First-principles data

At the r2SCAN level, Ga$_4$Zn (space group Fmmm) shows a volume of 17.5 Å³ per atom.